r²SCAN+rVV10 predicts that B1 P1 Se4 [P222, orthorhombic] has an electron effective mass m_n* (density of states) of 2.1 m_e, an effective density of states for electrons at room temperature of 7.5e+19 cm⁻³, an energy separation to the next conduction band of 0.20 eV, an effective hole mass of 1.3 m_e, a hole DOS mass m_dh of 2.2 m_e and a N_v at room temperature of 8.2e+19 cm⁻³. r²SCAN+rVV10 predicts that Ba1 H1 K2 Sb1 [P4/mmm, tetragonal] has an electron effective mass m_n* (density of states) of 0.71 m_e, an effective density of states for electrons at room temperature of 1.5e+19 cm⁻³, an energy separation to the next conduction band of 0.00 eV, an effective hole mass of 0.36 m_e, a hole DOS mass m_dh of 0.92 m_e and a N_v at room temperature of 2.2e+19 cm⁻³. r²SCAN+rVV10 predicts that Pu1 Rb2 Se4 Sn1 [P2/m, monoclinic] has an electron effective mass m_n* (density of states) of 11 m_e, an effective density of states for electrons at room temperature of 8.7e+20 cm⁻³, an energy distance to the next-lowest conduction band with the same spin orientation of 0.00 eV, an effective hole mass of 1.9 m_e, a hole DOS mass m_dh of 7.1 m_e and a N_v at room temperature of 4.8e+20 cm⁻³. r²SCAN+rVV10 gives Cs2PbNpS4 [P2/m] an electron effective mass m_n* (density of states) of 11 m_e, an effective density of states for electrons at room temperature of 9e+20 cm⁻³, an energy distance to the next-lowest conduction band with the same spin orientation of 0.05 eV, an effective hole mass of 0.85 m_e, a hole DOS mass m_dh of 1.3 m_e and a N_v at room temperature of 3.6e+19 cm⁻³. r²SCAN+rVV10 gives Na2SnGeCl6 [R3] an electron effective mass m_n* (density of states) of 5.0 m_e, an effective density of states for electrons at room temperature of 2.8e+20 cm⁻³, an energy separation to the next conduction band of 0.00 eV, an effective hole mass of 1.6 m_e, a hole DOS mass m_dh of 1.5 m_e and a N_v at room temperature of 4.8e+19 cm⁻³. r2SCAN predicts that At1 Bi1 Ca1 O2 [I4mm, tetragonal] has an electron effective mass m_n* (density of states) of 0.37 m_e, an effective density of states for electrons at room temperature of 5.6e+18 cm⁻³, an energy separation to the next conduction band of 3.09 eV, an effective hole mass of 0.63 m_e, a hole DOS mass m_dh of 4.1 m_e and a N_v at room temperature of 2.1e+20 cm⁻³. r2SCAN gives B2 K3 O12 Ta3 [P-62m, hexagonal] an electron effective mass m_n* (density of states) of 0.65 m_e, an effective density of states for electrons at room temperature of 1.3e+19 cm⁻³, an energy separation to the next conduction band of 0.43 eV, an effective hole mass of 5.2 m_e, a hole DOS mass m_dh of 12 m_e and a N_v at room temperature of 9.9e+20 cm⁻³. r²SCAN+rVV10 predicts that K2 S4 Tl1 U1 [P2/m, monoclinic] has an electron effective mass m_n* (density of states) of 17 m_e, an effective density of states for electrons at room temperature of 1.8e+21 cm⁻³, an energy distance to the next-lowest conduction band with the same spin orientation of 0.02 eV, an effective hole mass of 1.0 m_e, a hole DOS mass m_dh of 1.3 m_e and a N_v at room temperature of 3.8e+19 cm⁻³.